PbTe (space group I4/mmm), neutral Te vacancy, under +1% of biaxial strain in the (001) plane, 32-atom cell, Pb-rich | r2SCAN+rVV10 (remark: doubtful: it includes the strain energy of another functional's geometry) | formation energy: 1.51 eV
SnPtS2Se2 (space group P2/m), sheet, 1 layer | HSE06@PBE | VBM depth below vacuum: 6.56 eV